Computed values

BeS4Te2Zn5 in P3m1 was studied in DFT (PBEsol), where its Debye characteristic temperature from elastic data equals 319.4 K.
Within DFT (PBEsol), BaGe6Ir2La in Amm2 is found to have a Debye characteristic temperature from elastic data of 302.0 K.
Al2AsGaInSb3 in Cm was studied in PET-OMat-S (machine-learned potential), where its Debye characteristic temperature from elastic data equals 254.5 K.
Within DFT (PBEsol), Ni2SnTa2 in Cmmm is found to have a Debye characteristic temperature from elastic data of 324.3 K.
Within hybrid DFT (HSE06), ordered Ta0.25Nb0.75B in Cm is found to have a Debye characteristic temperature from elastic data of 719.5 K.
Within DFT (PBEsol), Al2AuCuTe4 in I-42m is found to have a Debye characteristic temperature from elastic data of 206.6 K.
ScInN2 in Pmm2 was studied in DFT (PBEsol), where its Debye characteristic temperature from elastic data equals 608.8 K.
BCuHg2S2Se2 in Pmn2_1 was studied in DFT (PBEsol), where its Debye characteristic temperature from elastic data equals 235.9 K.
Sc2PdRh in P4/mmm was studied in hybrid DFT (HSE06), where its Debye characteristic temperature from elastic data equals 339.4 K.
As2BeCs2Rb2 in R-3m was studied in BEEF-vdW, where its Debye characteristic temperature from elastic data equals 118.1 K.
Within LDA+U, Cu3PSe4 (copper selenophosphate) in I-42m is found to have a Debye characteristic temperature from elastic data of 285.1 K.
Within DFT (PBEsol), Ag2MoRu4W in Amm2 is found to have a Debye characteristic temperature from elastic data of 347.2 K.
Within DFT (PBEsol), HfTaTi2N4 in Cmmm is found to have a Debye characteristic temperature from elastic data of 641.0 K.
Ag3Pt in I4/mmm was studied in DFT (PBEsol), where its Debye characteristic temperature from elastic data equals 240.0 K.
Within DFT (PBEsol), Sc2ZnZr in P4mm is found to have a Debye characteristic temperature from elastic data of 307.0 K.
SrZrNi2 in P4/mmm was studied in DFT (PBEsol), where its Debye characteristic temperature from elastic data equals 294.1 K.